DFT results

Q: What does AM05 give for Zr3PbO8 [C222] (remark: doubtful: it includes the strain energy of another functional's geometry)?
A: The ΔE_mix vs. I41/amd PbO2 and I41/amd ZrO2 is 17.65 meV/atom.

Q: What does DFT-PBEsol give for InB4PAs4 [I-4]?
A: The ΔH_f is 0.0 eV/atom.

Task: estimate the SOGGA11 result for In3AlN3As [Pm].
Answer: cell volume per atom 18 Å³/atom

Q: What does G0W0+BSE give for SrGeTeO6 [P312]?
A: The exciton binding energy (lowest direct state) is 1.263 eV, the excitation energy of the lowest-lying bright excitonic state is 5.471 eV and the 589 nm refractive index with excitonic contributions included is 1.805.

Q: What does DFT (LDA) give for MoTa2V3C3 [P3m1]?
A: The N(E) within ~0.2 eV of E_F is 0.453 states/eV per atom.

Task: estimate the DFT-PBEsol result for W5Ti3 [P-4m2].
Answer: elastic constant C44 66.51 GPa, Hill-averaged Poisson ratio 0.338, polycrystalline longitudinal sound velocity 5.001 km s⁻¹, S-wave velocity of the polycrystalline material 2.472 km s⁻¹ and Debye temperature from elastic constants 328.9 K

Task: estimate the r2SCAN+D4 result for BaLuO6Br [P312].
Answer: ΔH_f -1.6 eV/atom

Q: What does DFT-r2SCAN give for half-Heusler HfRhBi?
A: The cell volume per atom is 22 Å³/atom.

Task: estimate the DFT-PBEsol result for zincblende SiGe.
Answer: cell volume per atom 21 Å³/atom

Task: estimate the DFT-PBEsol result for Ga2GeTe4 [C2/m].
Answer: avg. NN distance at the Ga site (6 neighbors) 2.928 Å

Q: What does WC give for K3H2F [P-3m1] (remark: doubtful)?
A: The orientationally averaged effective hole mass (harmonic average) is 2.499 m_0.

Q: What does HSE06+D3 give for xenon(II) fluoride (XeF2) [I4/mmm] (4 GPa)?
A: The calculated lowest direct bandgap is 4.126 eV.

Task: estimate the r2SCAN+rVV10 result for plumbous oxide (PbO) [I4/m] (remark: without LO-TO splitting).
Answer: highest phonon wavenumber at q = 0 (without LO–TO splitting) 531 cm⁻¹

Q: What does HISS give for Ir2Au5 [C2/m]?
A: The calculated band-gap energy is 0.0 eV.

Task: estimate the DFT-PBEsol result for Rb4ZnAs2 [R-3m].
Answer: bulk modulus 15 GPa

Q: What does PET-OMat-S (machine-learned potential) give for Al8P7As [P3m1]?
A: The cell volume per atom is 21 Å³/atom.

Task: estimate the DFT-r2SCAN result for FrYO2 [P63/mmc].
Answer: orientationally averaged effective hole mass (harmonic average) 0.924 m_0

Q: What does r2SCAN+SOC give for Zr2Ti2PbSb [I4mm]?
A: The cell volume per atom is 21 Å³/atom.

Task: estimate the DFT-PBEsol result for MgZn2Te3 [Imm2].
Answer: cell volume per atom 30 Å³/atom

Q: What does DFT-PBEsol give for RbAuH2I4 [I222] (at the lattice parameters of RbAgH2I4) (remark: without LO-TO splitting)?
A: The highest phonon wavenumber at q = 0 (without LO–TO splitting) is 793 cm⁻¹.

Q: What does r2SCAN+SOC give for Cs3RbAu2As2 [Pm]?
A: The orientationally averaged effective hole mass (harmonic average) is 1.145 m_0.

Task: estimate the PET-OMat-S (machine-learned potential) result for HgAl2Se4 [P-42m].
Answer: lowest optical phonon frequency at Γ (imaginary shown as negative) 35.36 cm⁻¹

Q: What does EAM (force field) give for FePb2 [Fmmm]?
A: The cell volume per atom is 23 Å³/atom.

Task: estimate the DFT-PBEsol result for GaAlAsSb [R3m].
Answer: cell volume per atom 26 Å³/atom

Q: What does MACE-MPA-0 (machine-learned potential) give for Sc4As3S [Cmmm] (remark: without LO-TO splitting)?
A: The highest phonon wavenumber at q = 0 (without LO–TO splitting) is 262 cm⁻¹.

Task: estimate the HSE06+D3(BJ) result for Hg2TeSe [Pmn21].
Answer: ΔE_mix vs. Pnma HgSe and Pnma HgTe 11.27 meV/atom

Q: What does DFT-HSE06 give for TaNb [Cmme]?
A: The bulk modulus is 195 GPa.

Q: What does DFT-PBEsol give for SrLuZn2Ga2 [P-3m1]?
A: The lowest optical phonon frequency at Γ (imaginary shown as negative) is 84.19 cm⁻¹, the ρ_ab (phonon-limited, 300 K) is 18.45 uOhm cm, the phonon-limited resistivity along the c axis at room temperature is 41.01 uOhm cm, the λ is 0.354 and the electron MFP at room temperature is 8.276 nm.

Task: estimate the DFT (LDA) result for CdScS2 [R-3m].
Answer: calculated band-gap energy 0.0 eV

Task: estimate the DFT-PBEsol result for InAsS3Se [P1].
Answer: Debye temperature from elastic constants 180.1 K

Q: What does DFT-PBEsol give for LuAuOSe [Cmme]?
A: The cell volume per atom is 18 Å³/atom.

Task: estimate the DFT-r2SCAN result for SrCaW2O8 [I-4] (remark: doubtful).
Answer: orientationally averaged effective hole mass (harmonic average) 2.336 m_0